DFT-r2SCAN gives HfSnO4 in Cmmm an energy above competing phases of 26 meV/atom.

DFT-r2SCAN gives As10 Ga13 Rb3 in Pm$\bar{3}$ a volume of 24.2 Å³/atom.

PET-MAD, anharmonic (SCPH), on a structure that the potential relaxed and DFT didn't predicts that La12 Na1 O24 Sn2 V1 in R3 (temperature: 300) has a lowest static frequency in the superlattice at 300 K by SCPH in a learned potential of 35 cm⁻¹, a static frequency of the softest mode that doubles the cell at 300 K by SCPH in a learned potential of 35 cm⁻¹, a static frequency of the lowest optical mode at Γ, if it's polar, at 300 K by SCPH in a learned potential of 49 cm⁻¹, an anharmonicity σ, with zero-point motion, at 300 K by SCPH in a learned potential of 0.28, a vibrational free energy at 300 K by SCPH in a learned potential of 9.9 meV per atom and a temperature from which it is stable by SCPH in a learned potential of 0.0 K.

DFT-r2SCAN predicts that Ag2 Na3 Pt1 Sn3 in P$\bar{6}$2m (nonmagnetic calculation) has a density of 6.98 g/cm³, a cohesive energy of 2.98 eV/atom and a states at Fermi level of 0.281 per eV per atom.

DFT-r2SCAN predicts that Cu4PSe4I in I-4 has an electronic permittivity by r2SCAN of 13.01.

DFT-r2SCAN predicts that Ni2 Sn1 Y2 in Immm has a formation energy of -0.58 eV/atom.

DFT-r2SCAN gives B4 C2 La1 Th1 in Pbam a formation energy of -0.48 eV/atom.

DFT-PBEsol gives Co4 Ni3 Pt8 in I4/mmm a density of 16.73 g/cm³, an energy above competing phases of 0 meV/atom and a states at Fermi level of 1.02 per eV per atom.

DFT-r2SCAN predicts that Ca25 Ni1 S24 in Immm has a density of 2.64 g/cm³, an energy above competing phases of 32 meV/atom and a cohesive energy of 4.88 eV/atom.

DFT-r2SCAN predicts that Ni15 Ta4 W1 in I4/m has a formation energy of -0.28 eV/atom.

DFT-r2SCAN gives Ge2 Mo1 N4 in P2$_1$/m a bulk modulus of 184 GPa.

RPBE predicts that a (001)-oriented surface of La5 Ru1 S4 in I4/m has an adsorption energy of N by RPBE of -1.13 eV.

DFT-r2SCAN gives Nb3Fe3Al2 in R-3m a volume of 14.6 Å³/atom.

r2SCAN+U+rVV10 gives MgCo2Al6O12 in I41/amd a net magnetic moment of 0.00 μB/atom.

DFT-PBEsol predicts that the (001) surface of ZrNbNi6 in Pmm2 (no spin) has a surface energy of 2.35 J/m2.

DFT-r2SCAN gives Ce1 Hf3 O8 in P$\bar{1}$ a formation energy of -3.72 eV/atom.